aqueous cleavage of the Si-O bond of Si(CH(CH3)2)(OH)2-OSiH3 (a cluster model of a low-k film or a silane's monolayer) by F⁻, 3 additional explicit water molecules, 1 M etchant, associative mechanism | ωB97M-V/SMD//B3LYP-D4 (remark: this method missed its lab check; the change with temperature is unreliable) | Gibbs energy barrier at 80 °C (largest rise from the reactants or any minimum reached first): 83.2 kJ/mol | log10 of the Eyring rate per bond in s⁻¹ (80 °C, 1 mol/L of etchant): 0.6
aqueous-phase Zn–O bond scission by HCl in the Zn(OH)(H2O)2–OSn(OH)3 cluster model of In-, Ga-, Zn- or Sn-based oxides (IGZO, ITO, etc.), reactants plus 3 explicit H2O, preformed etchant complex conc. 1 M, incoming group attaches to the metal first | ωB97M-V/SMD//B3LYP-D4 (remark: this method missed its lab check; the change with temperature is unreliable; the metal has fewer neighbors than in many solids, so may react far more easily than its film; the metal may hold too few waters; ωB97M-V's barriers on metals are below measured ones; forms with a further bridge, which can be much lower, were left out) | Gibbs energy barrier at 80 °C (largest rise from the reactants or any minimum reached first): 22.0 kJ/mol | log10 of the Eyring rate per bond in s⁻¹ (80 °C, 1 mol/L of preassociated etchant): 9.6
In-Sb bond oxidation in an aqueous medium with H2O2 as the oxidizing agent (InSb represented by an In(OH)2(H2O)-SbH2 cluster), with 3 extra water molecules treated explicitly, 1 mol L⁻¹ etchant, oxidation via a multistep mechanism | ωB97M-V/SMD//B3LYP-D4 (remark: this method missed its lab check; the change with temperature is unreliable; probably too high, as this functional overestimates saddles with a long O-O bond; the metal has fewer neighbors than in many solids, so may react far more easily than its film; the metal may hold too few waters; ωB97M-V's barriers on metals are below measured ones) | Gibbs energy barrier at 80 °C (largest rise from the reactants or any minimum reached first): 124.4 kJ/mol | log10 of the Eyring rate per bond in s⁻¹ (80 °C, 1 mol/L of etchant): -5.5
the aqueous cleavage of the Si-O bond of Si(OSiH3)2(CH3)-OSiH3 (a cluster model of a low-k organosilicate) by HCl, 3 further explicit waters, etchant at 1 mol/L, its parts already together, direct path with no adduct | ωB97M-V/SMD//B3LYP-D4 (remark: this method missed its lab check; the change with temperature is unreliable) | Gibbs energy barrier at 80 °C (largest rise from the reactants or any minimum reached first): 97.4 kJ/mol | log10 of the Eyring rate per bond in s⁻¹ (80 °C, 1 mol/L of preassociated etchant): -1.5
aqueous-phase reaction of OH⁻ with Si(OH)F2-SiH3 (Si cluster model) that breaks the Si-Si bond, 3 additional explicit water molecules, 1 M etchant, associative mechanism | ωB97M-V/SMD//B3LYP-D4 (remark: this method missed its lab check; the change with temperature is unreliable) | Gibbs energy barrier at 80 °C (largest rise from the reactants or any minimum reached first): 52.3 kJ/mol | log10 of the Eyring rate per bond in s⁻¹ (80 °C, 1 mol/L of etchant): 5.1
the aqueous cleavage of the Si-O bond of Si(OSi(OH)3)2(OH)-OSi(OH)3 (a cluster model of SiO2) by HF with H3O⁺, 3 further explicit waters, etchant at 1 mol/L, its parts already together, associative path | ωB97M-V/SMD//B3LYP-D4 (remark: this method missed its lab check; the change with temperature is unreliable) | Gibbs energy barrier at 80 °C (largest rise from the reactants or any minimum reached first): 76.7 kJ/mol | log10 of the Eyring rate per bond in s⁻¹ (80 °C, 1 mol/L of preassociated etchant): 1.5
aqueous cleavage of the Si-O bond of Si(OH)2(O⁻)-OSiH3 (a cluster model of SiO2 in an alkali) by HF with H3O⁺, 3 additional explicit water molecules, 1 M preassociated etchant, associative pathway | ωB97M-V/SMD//B3LYP-D4 (remark: this method missed its lab check; the change with temperature is unreliable) | Gibbs energy barrier at 80 °C (largest rise from the reactants or any minimum reached first): 33.4 kJ/mol | log10 of the Eyring rate per bond in s⁻¹ (80 °C, 1 mol/L of preassociated etchant): 7.9
the aqueous cleavage of the Si-O bond of Si(CH3)(OH)2-OSiH3 (a cluster model of a low-k organosilicate) by H2SO4, 3 further explicit waters, etchant at 1 mol/L, its parts already together, associative path | ωB97M-V/SMD//B3LYP-D4 (remark: this method missed its lab check; the change with temperature is unreliable) | Gibbs energy barrier at 80 °C (largest rise from the reactants or any minimum reached first): 92.1 kJ/mol | log10 of the Eyring rate per bond in s⁻¹ (80 °C, 1 mol/L of preassociated etchant): -0.8 | Gibbs energy barrier at 160 °C (largest rise from the reactants or any minimum reached first): 107.6 kJ/mol | log10 of the Eyring rate per bond in s⁻¹ (160 °C, 1 mol/L of preassociated etchant): 0.0
the aqueous cleavage of the Si-H bond of Si(OH)F2-H by HF, 3 further explicit waters, etchant at 1 mol/L, associative path | ωB97M-V/SMD//B3LYP-D4 (remark: this method missed its lab check; the change with temperature is unreliable) | Gibbs energy barrier at 80 °C (largest rise from the reactants or any minimum reached first): 72.4 kJ/mol | log10 of the Eyring rate per bond in s⁻¹ (80 °C, 1 mol/L of etchant): 2.2
F⁻-mediated splitting of Si(OH)3-GeH3 (SiGe model cluster) at its Si–Ge bond under aqueous conditions, 3 additional explicit water molecules, 1 M etchant, associative mechanism | ωB97M-V/SMD//B3LYP-D4 (remark: this method missed its lab check; the change with temperature is unreliable; ωB97M-V's barriers for Ge and SiGe are far above those from measured etch rates) | Gibbs energy barrier at 80 °C (largest rise from the reactants or any minimum reached first): 44.7 kJ/mol | log10 of the Eyring rate per bond in s⁻¹ (80 °C, 1 mol/L of etchant): 6.3
the aqueous cleavage of the Si-O bond of Si(CH2NH2)(OH)2-OSiH3 (a cluster model of a low-k film or a silane's monolayer) by water, 3 further explicit waters, in pure water, associative path | ωB97M-V/SMD//B3LYP-D4 (remark: this method missed its lab check; the change with temperature is unreliable) | Gibbs energy barrier at 80 °C (largest rise from the reactants or any minimum reached first): 52.6 kJ/mol | log10 of the Eyring rate per bond in s⁻¹ (80 °C, in pure water): 5.1 | Gibbs energy barrier at 160 °C (largest rise from the reactants or any minimum reached first): 54.6 kJ/mol | log10 of the Eyring rate per bond in s⁻¹ (160 °C, in pure water): 6.4
aqueous cleavage of the Si-N bond of Si(OH)3-NHSiH3 (a cluster model of silicon nitride) by acetic acid, 3 additional explicit water molecules, 1 M etchant, associative mechanism | ωB97M-V/SMD//B3LYP-D4 (remark: this method missed its lab check; the change with temperature is unreliable; ωB97M-V's Si-N barriers are far below those from measured etch rates) | Gibbs energy barrier at 80 °C (largest rise from the reactants or any minimum reached first): 63.5 kJ/mol | log10 of the Eyring rate per bond in s⁻¹ (80 °C, 1 mol/L of etchant): 3.5
reaction in water in which HF, acting with HCl, cleaves the Si–O bond of a Si(OSiH3)2F-OSiH3 cluster used to model SiO2, 3 additional explicit water molecules, 1 M preassociated etchant, associative pathway | ωB97M-V/SMD//B3LYP-D4 (remark: this method missed its lab check; the change with temperature is unreliable) | Gibbs energy barrier at 80 °C (largest rise from the reactants or any minimum reached first): 71.6 kJ/mol | log10 of the Eyring rate per bond in s⁻¹ (80 °C, 1 mol/L of preassociated etchant): 2.3
OH⁻ attack on a Ga(OH)2(H2O)-PH2 cluster representing GaP with Ga–P bond rupture in aqueous medium, hydrolysis in 1 M etchant with 4 extra explicit solvent waters | ωB97M-V/SMD//B3LYP-D4 (remark: this method missed its lab check; the change with temperature is unreliable; the vibrations don't confirm a saddle; the metal has fewer neighbors than in many solids, so may react far more easily than its film; the metal may hold too few waters; ωB97M-V's barriers on metals are below measured ones) | Gibbs energy barrier at 80 °C (largest rise from the reactants or any minimum reached first): 90.3 kJ/mol | log10 of the Eyring rate per bond in s⁻¹ (80 °C, 1 mol/L of etchant): -0.5
the aqueous cleavage of the B-O bond of B(OH)2-OPO(OH)2 (a cluster model of borophosphosilicate glass) by OH⁻, 3 further explicit waters, etchant at 1 mol/L, associative path | ωB97M-V/SMD//B3LYP-D4 (remark: this method missed its lab check; the change with temperature is unreliable) | Gibbs energy barrier at 80 °C (largest rise from the reactants or any minimum reached first): 24.5 kJ/mol | log10 of the Eyring rate per bond in s⁻¹ (80 °C, 1 mol/L of etchant): 9.2
the aqueous cleavage of the Si-Si bond of SiHF-Si on an edge of a ten-atom cage cut from silicon and capped with H, as on a (100) face (a cluster model of silicon) by OH⁻, 3 further explicit waters, etchant at 1 mol/L, associative path | ωB97M-V/SMD//B3LYP-D4 (remark: this method missed its lab check; the change with temperature is unreliable; rough, as its top isn't a saddle) | Gibbs energy barrier at 80 °C (largest rise from the reactants or any minimum reached first): 48.2 kJ/mol | log10 of the Eyring rate per bond in s⁻¹ (80 °C, 1 mol/L of etchant): 5.7
the aqueous cleavage of the Si-O bond of Si(CH3)(OH)2-OSiH3 (a cluster model of a low-k organosilicate) by water (helped by ethylenediamine), 3 further explicit waters, etchant at 1 mol/L, associative path | ωB97M-V/SMD//B3LYP-D4 (remark: this method missed its lab check; the change with temperature is unreliable) | Gibbs energy barrier at 80 °C (largest rise from the reactants or any minimum reached first): 72.4 kJ/mol | log10 of the Eyring rate per bond in s⁻¹ (80 °C, 1 mol/L of etchant): 2.2
aqueous Si(OSiH3)(OH)2-OH + H3PO4 reaction (Si–O cleavage, SiO2 cluster model), 3 additional explicit water molecules, 1 M etchant, associative mechanism | ωB97M-V/SMD//B3LYP-D4 (remark: this method missed its lab check; the change with temperature is unreliable) | Gibbs energy barrier at 80 °C (largest rise from the reactants or any minimum reached first): 65.5 kJ/mol | log10 of the Eyring rate per bond in s⁻¹ (80 °C, 1 mol/L of etchant): 3.2 | Gibbs energy barrier at 160 °C (largest rise from the reactants or any minimum reached first): 81.9 kJ/mol | log10 of the Eyring rate per bond in s⁻¹ (160 °C, 1 mol/L of etchant): 3.1
aqueous-phase hydrolysis of the Ga-O linkage by water in the Ga(OH)F(H2O)-OGa(OH)2(H2O) cluster representing Ga2O3, microsolvated by 3 additional waters, hydrolysis in pure water | ωB97M-V/SMD//B3LYP-D4 (remark: this method missed its lab check; the change with temperature is unreliable; the metal has fewer neighbors than in many solids, so may react far more easily than its film; the metal may hold too few waters; ωB97M-V's barriers on metals are below measured ones; forms with a further bridge, which can be much lower, were left out) | Gibbs energy barrier at 80 °C (largest rise from the reactants or any minimum reached first): 29.3 kJ/mol | log10 of the Eyring rate per bond in s⁻¹ (80 °C, in pure water): 8.5 | Gibbs energy barrier at 160 °C (largest rise from the reactants or any minimum reached first): 45.9 kJ/mol | log10 of the Eyring rate per bond in s⁻¹ (160 °C, in pure water): 7.4
aqueous scission of the gallium–nitrogen bond in Ga(OH)2(H2O)-NHGa(OH)2(H2O) (a molecular model for GaN) by HF in the presence of H3O⁺, reactants plus 3 explicit H2O, preformed etchant complex conc. 1 M, incoming group attaches to the metal first | ωB97M-V/SMD//B3LYP-D4 (remark: this method missed its lab check; the change with temperature is unreliable; the metal has fewer neighbors than in many solids, so may react far more easily than its film; the metal may hold too few waters; ωB97M-V's barriers on metals are below measured ones; forms with a further bridge, which can be much lower, were left out) | Gibbs energy barrier at 80 °C (largest rise from the reactants or any minimum reached first): 77.3 kJ/mol | log10 of the Eyring rate per bond in s⁻¹ (80 °C, 1 mol/L of preassociated etchant): 1.4
aqueous scission of the silicon–nitrogen bond in Si(CH3)2(NH2)-NHSiH3 (a molecular model for SiCN) by HF in the presence of H3O⁺, 3 additional explicit water molecules, 1 M preassociated etchant, associative pathway | ωB97M-V/SMD//B3LYP-D4 (remark: this method missed its lab check; the change with temperature is unreliable; ωB97M-V's Si-N barriers are far below those from measured etch rates) | Gibbs energy barrier at 80 °C (largest rise from the reactants or any minimum reached first): 29.1 kJ/mol | log10 of the Eyring rate per bond in s⁻¹ (80 °C, 1 mol/L of preassociated etchant): 8.6
Ge-Sn bond oxidation in an aqueous medium with H2O2 as the oxidizing agent (GeSn represented by a GeF3-SnH3 cluster), with 3 extra water molecules treated explicitly, 1 mol L⁻¹ etchant, oxidation via a multistep mechanism | ωB97M-V/SMD//B3LYP-D4 (remark: this method missed its lab check; the change with temperature is unreliable) | Gibbs energy barrier at 80 °C (largest rise from the reactants or any minimum reached first, even off the path): 105.2 kJ/mol | log10 of the Eyring rate per bond in s⁻¹ (80 °C, 1 mol/L of etchant): -2.7
the aqueous cleavage of the As-O bond of As(OH)2-OAs(OH)2 (a cluster model of the native oxide of a III-V compound of As) by OH⁻, 3 further explicit waters, etchant at 1 mol/L, associative path | ωB97M-V/SMD//B3LYP-D4 (remark: this method missed its lab check; the change with temperature is unreliable) | Gibbs energy barrier at 80 °C (largest rise from the reactants or any minimum reached first): 54.3 kJ/mol | log10 of the Eyring rate per bond in s⁻¹ (80 °C, 1 mol/L of etchant): 4.8
aqueous cleavage of the Si-F bond of Si(OSiH3)(OH)2-F (a cluster model of fluorinated SiO2) by water, 3 additional explicit water molecules, pure water, associative mechanism | ωB97M-V/SMD//B3LYP-D4 (remark: this method missed its lab check; the change with temperature is unreliable) | Gibbs energy barrier at 80 °C (largest rise from the reactants or any minimum reached first): 83.1 kJ/mol | log10 of the Eyring rate per bond in s⁻¹ (80 °C, in pure water): 0.6 | Gibbs energy barrier at 160 °C (largest rise from the reactants or any minimum reached first): 98.0 kJ/mol | log10 of the Eyring rate per bond in s⁻¹ (160 °C, in pure water): 1.1
aqueous-phase H2O2 oxidation of the Ge-H bond in the GeH(GeH3)F-H cluster model of Ge, with 3 extra water molecules treated explicitly, 1 mol L⁻¹ etchant, oxidation via a multistep mechanism | ωB97M-V/SMD//B3LYP-D4 (remark: this method missed its lab check; the change with temperature is unreliable; probably too high, as this functional overestimates saddles with a long O-O bond; ωB97M-V's barriers for Ge and SiGe are far above those from measured etch rates) | Gibbs energy barrier at 80 °C (largest rise from the reactants or any minimum reached first): 154.1 kJ/mol | log10 of the Eyring rate per bond in s⁻¹ (80 °C, 1 mol/L of etchant): -9.9
hydrolytic cleavage of the indium–phosphorus bond of the InP model compound InCl2(H2O)-PH2 by H3O⁺ in aqueous acid, hydrolysis in 1 M etchant with 3 extra explicit solvent waters | ωB97M-V/SMD//B3LYP-D4 (remark: this method missed its lab check; the change with temperature is unreliable; the metal has fewer neighbors than in many solids, so may react far more easily than its film; the metal may hold too few waters; ωB97M-V's barriers on metals are below measured ones) | Gibbs energy barrier at 80 °C (largest rise from the reactants or any minimum reached first): 90.8 kJ/mol | log10 of the Eyring rate per bond in s⁻¹ (80 °C, 1 mol/L of etchant): -0.6 | Gibbs energy barrier at 160 °C (largest rise from the reactants or any minimum reached first): 108.1 kJ/mol | log10 of the Eyring rate per bond in s⁻¹ (160 °C, 1 mol/L of etchant): -0.1
aqueous oxidation of the Si-Si bond of SiHF-Si on an edge of a ten-atom cage cut from silicon and capped with H, as on a (100) face (a cluster model of silicon) by peracetic acid, with 3 extra water molecules treated explicitly, 1 mol L⁻¹ etchant, oxidation via a multistep mechanism | ωB97M-V/SMD//B3LYP-D4 (remark: this method missed its lab check; the change with temperature is unreliable; a structure keeps a stray imaginary mode) | Gibbs energy barrier at 80 °C (largest rise from the reactants or any minimum reached first): 77.0 kJ/mol | log10 of the Eyring rate per bond in s⁻¹ (80 °C, 1 mol/L of etchant): 1.5
wet-etch step in which aqueous OH⁻ cleaves the Ge-H bond of the Ge cluster model GeH(GeH3)2-H, microsolvated by 4 additional H2O, c(etchant) = 1 mol/L, direct path without an adduct | ωB97M-V/SMD//B3LYP-D4 (remark: this method missed its lab check; the change with temperature is unreliable; ωB97M-V's barriers for Ge and SiGe are far above those from measured etch rates) | Gibbs energy barrier at 80 °C (largest rise from the reactants or any minimum reached first): 129.5 kJ/mol | log10 of the Eyring rate per bond in s⁻¹ (80 °C, 1 mol/L of etchant): -6.3
the aqueous cleavage of the Hf-O bond of Hf(OH)3-OHf(OH)3 (a cluster model of HfO2) by HBr, 3 further explicit waters, etchant at 1 mol/L, its parts already together, a path on which the metal first binds the new group | ωB97M-V/SMD//B3LYP-D4 (remark: this method missed its lab check; the change with temperature is unreliable; the metal has fewer neighbors than in many solids, so may react far more easily than its film; the metal may hold too few waters; ωB97M-V's barriers on metals are below measured ones; forms with a further bridge, which can be much lower, were left out) | Gibbs energy barrier at 80 °C (largest rise from the reactants or any minimum reached first): 59.4 kJ/mol | log10 of the Eyring rate per bond in s⁻¹ (80 °C, 1 mol/L of preassociated etchant): 4.1
H3O⁺-assisted hydrolytic B–F bond scission in aqueous [B(OH)F2–F]⁻, 3 additional explicit water molecules, 1 M etchant, dissociative pathway | ωB97M-V/SMD//B3LYP-D4 (remark: this method missed its lab check; the change with temperature is unreliable; rough, as its top isn't a saddle) | Gibbs energy barrier at 80 °C (largest rise from the reactants or any minimum reached first): 82.2 kJ/mol | log10 of the Eyring rate per bond in s⁻¹ (80 °C, 1 mol/L of etchant): 0.7 | Gibbs energy barrier at 160 °C (largest rise from the reactants or any minimum reached first): 96.0 kJ/mol | log10 of the Eyring rate per bond in s⁻¹ (160 °C, 1 mol/L of etchant): 1.4
breaking of the Si–H bond in Si(OH)2F-H by aqueous OH⁻, 3 additional explicit water molecules, 1 M etchant, associative mechanism | ωB97M-V/SMD//B3LYP-D4 (remark: this method missed its lab check; the change with temperature is unreliable) | Gibbs energy barrier at 80 °C (largest rise from the reactants or any minimum reached first): 47.1 kJ/mol | log10 of the Eyring rate per bond in s⁻¹ (80 °C, 1 mol/L of etchant): 5.9
aqueous SiH(SiH3)2-H + H2O reaction (Si-H cleavage, Si cluster model), 1 further explicit water, in pure water, direct path with no adduct | ωB97M-V/SMD//B3LYP-D4 (remark: this method missed its lab check; the change with temperature is unreliable) | Gibbs energy barrier at 80 °C (largest rise from the reactants or any minimum reached first): 172.8 kJ/mol | log10 of the Eyring rate per bond in s⁻¹ (80 °C, in pure water): -12.7 | Gibbs energy barrier at 160 °C (largest rise from the reactants or any minimum reached first): 185.0 kJ/mol | log10 of the Eyring rate per bond in s⁻¹ (160 °C, in pure water): -9.4